{"compound": "monoclinic WP4", "space_group": "C2/m", "method": "PET-OMat-S (machine-learned potential)", "GH [GPa]": 90.92, "E_VRH [GPa]": 222.7, "Poisson's ratio (Voigt–Reuss–Hill average)": 0.225, "longitudinal sound velocity vl (polycrystalline) [km s⁻¹]": 6.427, "transverse wave speed cT in a polycrystalline solid [km s⁻¹]": 3.829, "θD from elastic constants [K]": 495.9}
{"compound": "WSe3", "space_group": "Pm-3m", "system": "+2.4% biaxial strain in the (001) plane, other dimensions held", "method": "GFN1-xTB (tight binding)", "elastic strain energy [meV per atom]": 21.29, "average in-plane normal stress (+ tensile, − compressive) [GPa]": 4.462}
{"compound": "monoclinic K2HfF4BrCl", "space_group": "Cm", "method": "GGA-PBEsol", "remark": "doubtful", "harmonic average of the effective mass of holes over crystal directions [m_0]": 5.030}
{"compound": "trigonal Nb2Ru", "space_group": "P-3m1", "method": "LDA", "near-Fermi-level density of states (DOS, window half-width ≈ 0.2 eV) [states/eV per atom]": 0.511}